At the r2SCAN+rVV10 level, Sn2P2Se6 (tin hexaselenohypodiphosphate) (No. 14) (at 300 K) shows a 100 × F_cubic/F_harmonic at classical thermal displacements of 18, a percent of heat-carrying phonon scattering due to four-phonon processes of 17 and a percentage of κ_lat carried by phonon coherences of 34.
According to r²SCAN, PtGeS (No. 29) (at 300 K) has a 100 × F_cubic/F_harmonic at classical thermal displacements of 12, a percent of heat-carrying phonon scattering due to four-phonon processes of 3 and a percentage of κ_lat carried by phonon coherences of 0.00.
According to r²SCAN, Sr2Re6S11 (No. 167) (at 600 K) has a 100 × F_cubic/F_harmonic at classical thermal displacements of 17, a percent of heat-carrying phonon scattering due to four-phonon processes of 22 and a percentage of κ_lat carried by phonon coherences of 17.
According to r²SCAN, SmCrS3 (Pnma) (at 300 K) has a 100 × F_cubic/F_harmonic at classical thermal displacements of 15, a percent of heat-carrying phonon scattering due to four-phonon processes of 5 and a percentage of κ_lat carried by phonon coherences of 5.
According to r²SCAN, Heusler Ru2TiSn (at 300 K) has a 100 × F_cubic/F_harmonic at classical thermal displacements of 12, a percent of heat-carrying phonon scattering due to four-phonon processes of 5 and a percentage of κ_lat carried by phonon coherences of 1.
According to r2SCAN+rVV10, MnMoSe4 (No. 187) (at 300 K) has a 100 × F_cubic/F_harmonic at classical thermal displacements of 14, a percent of heat-carrying phonon scattering due to four-phonon processes of 4 and a percentage of κ_lat carried by phonon coherences of 0.00.
At the r²SCAN level, ZnIr2S4 (No. 227) (at 600 K) shows a 100 × F_cubic/F_harmonic at classical thermal displacements of 19, a percent of heat-carrying phonon scattering due to four-phonon processes of 11 and a percentage of κ_lat carried by phonon coherences of 3.
According to r2SCAN+rVV10, AlTe (C2/m) (at 300 K) has a 100 × F_cubic/F_harmonic at classical thermal displacements of 18, a percent of heat-carrying phonon scattering due to four-phonon processes of 9 and a percentage of κ_lat carried by phonon coherences of 1.